DFT results

DFT (PBEsol) predicts that Zn2SeTe (space group P-4m2) (+1% uniaxial strain along [001]) has a strain energy per atom of 0.227 meV per atom and a uniaxial tensile stress (negative in compression) of 0.455 GPa.

DFT (r2SCAN) predicts that Sn2Si2Ge3C (space group Cmm2) has a density of states within about 0.4 eV of the Fermi energy of 0.132 states/eV per atom and a maximum phonon frequency at Γ (simulation cell) of 541.9 cm-1.